{"compound": "H2MgO2", "space_group": "Cm, #8", "method": "r2SCAN+D3(BJ)-ATM", "highest zone-centre vibration of the computed cell [cm⁻¹]": 3813}
{"compound": "Cs3KBeBi2", "space_group": "R3m, #160", "method": "HSE", "highest zone-centre vibration of the computed cell [cm⁻¹]": 652.2, "energy of mixing from Cs4BeBi2 and K4BeBi2 in the R-3m structure [meV/atom]": 13.35}
{"compound": "Sc3Br2ClI6", "space_group": "Cm, #8", "method": "LDA", "highest zone-centre vibration of the computed cell [cm⁻¹]": 436.2}
{"compound": "Rb3ScAl2Sb3H3", "space_group": "R3, #146", "method": "r2SCAN+D3(BJ)-ATM", "highest zone-centre vibration of the computed cell [cm⁻¹]": 1634, "energy of mixing from RbScSbH and RbAlSbH in the P3m1 structure [meV/atom]": 17.55}
{"compound": "GaSc3N4", "space_group": "C2/m, #12", "method": "MACE-MPA-0 (machine-learned potential)", "highest zone-centre vibration of the computed cell [cm⁻¹]": 617.1}
{"compound": "Sr3Ca5Ru2N8", "space_group": "P1, #1", "method": "GGA-PBEsol", "remark": "doubtful: differences from other cells or methods may come from unequal k-meshes, smearings or other settings", "highest zone-centre vibration of the computed cell [cm⁻¹]": 703.5}
{"compound": "MgCd3HgSeTe4", "space_group": "Cm, #8", "method": "HSE", "highest zone-centre vibration of the computed cell [cm⁻¹]": 254.3, "energy of mixing from Cd4HgSeTe4 and Mg4HgSeTe4 in the Imm2 structure [meV/atom]": 5.258}
{"compound": "MnAs4", "space_group": "P-1, #2", "method": "r²SCAN", "highest zone-centre vibration of the computed cell [cm⁻¹]": 320.2}
{"compound": "Li2Al2TeSe3", "space_group": "C2, #5", "method": "r²SCAN", "highest zone-centre vibration of the computed cell [cm⁻¹]": 375.6, "energy of mixing from LiAlSe2 and LiAlTe2 in the I-42d structure [meV/atom]": 10.90}
{"compound": "BaSrC4", "space_group": "P-1", "method": "r²SCAN", "highest zone-centre vibration of the computed cell [cm⁻¹]": 1913, "energy of mixing from BaC2 and SrC2 in the C2/c structure [meV/atom]": 1.075}
{"compound": "CaFCl", "space_group": "R-3m, #166", "method": "rVV10", "highest zone-centre vibration of the computed cell [cm⁻¹]": 344.2}
{"compound": "BaMg2SeS2", "space_group": "Immm, #71", "method": "PET-OMat-S (machine-learned potential)", "highest zone-centre vibration of the computed cell [cm⁻¹]": 305.9, "energy of mixing from BaMg2S3 and BaMg2Se3 in the Immm structure [meV/atom]": -8.423}
{"compound": "Sc3InO4Cl2Br2", "space_group": "Fmm2, #42", "method": "r2SCAN+D3(BJ)", "highest zone-centre vibration of the computed cell [cm⁻¹]": 639.0, "energy of mixing from Sc2O2ClBr and In2O2ClBr in the Pmm2 structure [meV/atom]": 19.02}
{"compound": "In2SeBr3Cl", "space_group": "Fmm2, #42", "method": "r²SCAN", "highest zone-centre vibration of the computed cell [cm⁻¹]": 210.6, "energy of mixing from In2SeCl4 and In2SeBr4 in the I4/mmm structure [meV/atom]": 2.375}
{"compound": "Na3Bi2SbTe6", "space_group": "C2/m, #12", "method": "r²SCAN", "highest zone-centre vibration of the computed cell [cm⁻¹]": 150.6, "energy of mixing from NaBiTe2 and NaSbTe2 in the R-3m structure [meV/atom]": 0.755}
{"compound": "γ′-Fe4N", "space_group": "Pm-3m, #221", "method": "MACE-MPA-0 (machine-learned potential)", "highest zone-centre vibration of the computed cell [cm⁻¹]": 580.3}